- Sr2Ag (space group C2/m), (010) surface, 8.6 Å film: rev-vdW-DF2 E$_{vac}$ − E$_F$ 2.67 eV
- ScZn$_2$Ga$_2$ (space group I4/mmm, tetragonal), substitutional silicon on the gallium site (SiGa), site fraction 1/10: HSE DOS near E$_F$ (about ±0.4 eV) 0.204 states/eV per atom
- Cd4Hg4S5Te3 (space group Pm): GGA-PBEsol calculated energy of the lowest unoccupied state relative to the highest occupied state 0.000 eV
- D019 MoCo$_3$, substitutional niobium on the molybdenum site (NbMo), site fraction 1/6: r²SCAN+rVV10 DOS near E$_F$ (about ±0.4 eV) 0.683 states/eV per atom, spin polarisation in the vicinity of the Fermi level -2.12 %, total magnetic moment per cell 10.45 μ_B, maximum local spin moment 0.785 μ_B